LiAl2SbO6 [R3] was studied in DFT (r2SCAN), where its effective mass of electrons equals 0.50 mₑ.

Within DFT (r2SCAN), Ga<sub>2</sub>SiO<sub>5</sub> [#58] is found to have an effective mass of electrons of 0.38 mₑ.

Within DFT (r2SCAN), Li<sub>6</sub>CaPb<sub>2</sub>O<sub>6</sub> [#148] is found to have an effective mass of electrons of 1.13 mₑ.

CrSeI [P42/mmc] was studied in DFT (r2SCAN), where its effective mass of electrons equals 0.17 mₑ.

Within DFT (r2SCAN), BiCdO2I [I4mm] is found to have an effective mass of electrons of 0.31 mₑ.

LiBaBi [#194] was studied in r²SCAN+rVV10, where its effective mass of electrons equals 0.38 mₑ.

CuAlGeSiAs4 [I-4] was studied in DFT (r2SCAN), where its effective mass of electrons equals 0.20 mₑ.

Within r²SCAN+rVV10, NaYSe<sub>2</sub> [#166] is found to have an effective mass of electrons of 0.52 mₑ.

Within DFT (r2SCAN), half-Heusler HfCoSb is found to have an effective mass of electrons of 1.30 mₑ.

Ruddlesden-Popper Sr2TiO4 [I4/mmm] was studied in DFT (r2SCAN), where its effective mass of electrons equals 0.68 mₑ.

Within DFT (r2SCAN), In<sub>2</sub>Se<sub>2</sub>S [#160] is found to have an effective mass of electrons of 0.13 mₑ.

LiGeBO<sub>4</sub> [#82] was studied in DFT (r2SCAN), where its effective mass of electrons equals 0.60 mₑ.

Within DFT (r2SCAN), LiGe2N3 [Cmc21] is found to have an effective mass of electrons of 0.32 mₑ.

Within DFT (r2SCAN), double perovskite Sr<sub>2</sub>LuSbO<sub>6</sub> [#14] is found to have an effective mass of electrons of 0.41 mₑ.

GaGeP [#31] was studied in DFT (r2SCAN), where its effective mass of electrons equals 0.23 mₑ.

Within DFT (r2SCAN), Li<sub>2</sub>GeTeO<sub>6</sub> [#146] is found to have an effective mass of electrons of 0.56 mₑ.

CuAlGe<sub>2</sub>As<sub>4</sub> [#82] was studied in DFT (r2SCAN), where its effective mass of electrons equals 0.16 mₑ.

Within DFT (r2SCAN), PbLuCuS<sub>3</sub> [#63] is found to have an effective mass of electrons of 0.58 mₑ.

Within DFT (r2SCAN), LiAsTe<sub>2</sub> [#227] is found to have an effective mass of electrons of 0.22 mₑ.

Within r²SCAN+D4, orthorhombic germanium selenide is found to have an effective mass of electrons of 0.10 mₑ.

Within DFT (r2SCAN), Zn2P2S6 [C2/m] is found to have an effective mass of electrons of 0.34 mₑ.

NaCrTe<sub>2</sub> [#164] was studied in DFT (r2SCAN), where its effective mass of electrons equals 0.91 mₑ.

Within DFT (r2SCAN), CaSi<sub>2</sub>H<sub>4</sub>I<sub>2</sub> [#42] is found to have an effective mass of electrons of 1.08 mₑ.

Within DFT (r2SCAN), tetragonal thallium perrhenate is found to have an effective mass of electrons of 1.45 mₑ.